Calculations on an O atom (bonded to 1 In, 1 Ga and 2 Zn; 3.71 Å from the defect) at interstitial H (charge +1; as a hydroxyl; nearest metals Ga at 2.3 Å, Ga at 2.6 Å, In at 2.8 Å, In at 3.1 Å and In at 3.1 Å) in amorphous InGaZnO$_{4}$ generated with a cooling rate of 3 K/ps with r²SCAN (remark: not checked against measurements; a learned potential made the glass; without the cell's charged background, about 0.2 eV higher per unit of positive charge; with the core hole its sign may differ) yield an initial-state ΔBE(O 1s) vs. the O mean in the defect-free film of -0.59 eV and a ΔE$_{B}$(O 1s, initial state) with respect to the same site in the defect-free cell of 0.03 eV.